Simulation summary

compound  method  remark  result
R-3m Bi2Te2Se (0001)/P63/m Si3N4 (10-10) heterojunction  r2SCAN+rVV10 with HSE06 band edges  -  band offset VBM(Bi2Te2Se) − VBM(Si3N4) 1.27 eV; band offset CBM(Bi2Te2Se) − CBM(Si3N4) -4.23 eV
Fm-3m PbSe(100) on F-43m ScPdSb(100), fit 3  r2SCAN+rVV10 with HSE06 band edges  -  band offset VBM(PbSe) − VBM(ScPdSb) -0.968 eV; band offset CBM(PbSe) − CBM(ScPdSb) -1.06 eV
Cmc21 Al4CO4 (110)/R3m InSe (0001) heterojunction  r2SCAN+rVV10 with HSE06 band edges  -  band offset VBM(Al4CO4) − VBM(InSe) -1.35 eV; band offset CBM(Al4CO4) − CBM(InSe) 2.74 eV
F-43m ZnSe (110)/R3c BiFeO3 (11-20) heterojunction  r2SCAN+rVV10 with HSE06 band edges  -  band offset VBM(ZnSe) − VBM(BiFeO3) 1.24 eV; band offset CBM(ZnSe) − CBM(BiFeO3) 0.202 eV
P4/nmm PrOI (001)/Fd-3m Si (100) heterojunction  r2SCAN+rVV10 with HSE06 band edges  4f levels left out  band offset VBM(PrOI) − VBM(Si) -2.09 eV; band offset CBM(PrOI) − CBM(Si) 1.11 eV
Pnma Ca3SiO (001)/Fd-3m Si (110) heterojunction, fit 2  r2SCAN+rVV10 with HSE06 band edges  -  band offset VBM(Ca3SiO) − VBM(Si) 0.812 eV; band offset CBM(Ca3SiO) − CBM(Si) 0.249 eV
I4/mmm Ba2HfS4 (001)/R-3m BaNiF6 (10-10) heterojunction  r2SCAN+rVV10 with HSE06 band edges  -  band offset VBM(Ba2HfS4) − VBM(BaNiF6) 2.98 eV; band offset CBM(Ba2HfS4) − CBM(BaNiF6) 0.619 eV
P42/mnm MgF2(110) on R3m KNO3(11-20)  r2SCAN+rVV10 with HSE06 band edges  -  band offset VBM(MgF2) − VBM(KNO3) -1.92 eV; band offset CBM(MgF2) − CBM(KNO3) 2.66 eV
P-4m2 CdZnTe2 (100) [zincblende (110)]/P63mc BeO (10-10) heterojunction  r2SCAN+rVV10 with HSE06 band edges  -  band offset VBM(CdZnTe2) − VBM(BeO) 3.49 eV; band offset CBM(CdZnTe2) − CBM(BeO) -4.58 eV
R-3m NaErS2(10-14) on Fd-3m Si(100)  r2SCAN+rVV10 with HSE06 band edges  4f levels left out  band offset VBM(NaErS2) − VBM(Si) -1.92 eV; band offset CBM(NaErS2) − CBM(Si) 0.106 eV
I41/a BaWO4 (101)/P21/c Pb2O3 (10-2) heterojunction  r2SCAN+rVV10 with HSE06 band edges  -  band offset VBM(BaWO4) − VBM(Pb2O3) -1.50 eV; band offset CBM(BaWO4) − CBM(Pb2O3) 2.73 eV
Fm-3m CaF2(110) on F-43m AlAs(110)  r2SCAN+rVV10 with HSE06 band edges  -  band offset VBM(CaF2) − VBM(AlAs) -5.66 eV; band offset CBM(CaF2) − CBM(AlAs) 1.85 eV
P4/nmm LaCuOS(001) on F-43m CdSe(100)  r2SCAN+rVV10 with HSE06 band edges  -  band offset VBM(LaCuOS) − VBM(CdSe) 0.764 eV; band offset CBM(LaCuOS) − CBM(CdSe) 2.23 eV
F-43m AlAs (110)/Cmcm BaCu4S3 (011) heterojunction  r2SCAN+rVV10 with HSE06 band edges  -  band offset VBM(AlAs) − VBM(BaCu4S3) -0.508 eV; band offset CBM(AlAs) − CBM(BaCu4S3) 0.605 eV
P42/ncm AuI (001)/P3121 BaZnO2 (10-12) heterojunction, fit 2  r2SCAN+rVV10 with HSE06 band edges  -  band offset VBM(AuI) − VBM(BaZnO2) 1.04 eV; band offset CBM(AuI) − CBM(BaZnO2) -0.841 eV
Pnma Sb2S3 (100)/Im-3 IrP3 (110) heterojunction  r2SCAN+rVV10 with HSE06 band edges  -  band offset VBM(Sb2S3) − VBM(IrP3) -1.45 eV; band offset CBM(Sb2S3) − CBM(IrP3) -0.362 eV
Fdd2 Au2O3 (010)/F-43m BP (110) heterojunction  r2SCAN+rVV10 with HSE06 band edges  -  band offset VBM(Au2O3) − VBM(BP) -0.949 eV; band offset CBM(Au2O3) − CBM(BP) -0.399 eV
Pmc21 InGaN2 (010) [wurtzite (10-10)]/C2/c Nb2O5 (100) heterojunction  r2SCAN+rVV10 with HSE06 band edges  -  band offset VBM(InGaN2) − VBM(Nb2O5) 1.75 eV; band offset CBM(InGaN2) − CBM(Nb2O5) -0.760 eV
C2/c Ta2O5(100) on P21 HfZrO4(10-2) [ferroelectric hafnia (210)]  r2SCAN+rVV10 with HSE06 band edges  -  band offset VBM(Ta2O5) − VBM(HfZrO4) -0.271 eV; band offset CBM(Ta2O5) − CBM(HfZrO4) -1.30 eV
I41/a CaWO4 (001)/P63/mmc Li3P (0001) heterojunction  r2SCAN+rVV10 with HSE06 band edges  -  band offset VBM(CaWO4) − VBM(Li3P) -4.69 eV; band offset CBM(CaWO4) − CBM(Li3P) -0.399 eV
Pm-3m SrTiO3 (100)/R-3m NaHoS2 (10-14) heterojunction  r2SCAN+rVV10 with HSE06 band edges  4f levels left out  band offset VBM(SrTiO3) − VBM(NaHoS2) -1.81 eV; band offset CBM(SrTiO3) − CBM(NaHoS2) -1.59 eV
P21 HfZrO4(10-2) [ferroelectric hafnia (210)] on P63mc ZnO(11-20)  r2SCAN+rVV10 with HSE06 band edges  -  band offset VBM(HfZrO4) − VBM(ZnO) -0.265 eV; band offset CBM(HfZrO4) − CBM(ZnO) 2.93 eV
Fm-3m ScN (100)/P63/mmc MoSe2 (0001) heterojunction  r2SCAN+rVV10 with HSE06 band edges  -  band offset VBM(ScN) − VBM(MoSe2) 0.535 eV; band offset CBM(ScN) − CBM(MoSe2) 0.0565 eV
F-43m InP (110)/F-43m TiCoSb (110) heterojunction  r2SCAN+rVV10 with HSE06 band edges  -  band offset VBM(InP) − VBM(TiCoSb) -0.604 eV; band offset CBM(InP) − CBM(TiCoSb) -0.622 eV